DFT results

Formula, Space group, Method, Lowest mode Grüneisen parameter among Γ-point phonons above 50 cm⁻¹, Grüneisen parameter γ of the highest Γ-point mode, Pressure coefficient dν/dP of the highest optical mode at Γ [cm⁻¹ per GPa], Frequency of the highest optical mode at q = 0 neglecting LO–TO splitting [cm^-1], Pressure derivative of the highest Raman-active phonon frequency [cm⁻¹ per GPa], Bulk modulus K under hydrostatic loading [GPa]
ScGeTaN4, P41, r2SCAN, -0.73, 1.27, 4.68, 818, 4.68, 222
monoclinic NiIr₃Ge₄ (nickel iridium germanide), Pm, r2SCAN, 1.40, 1.47, 2.32, 275, 2.32, 174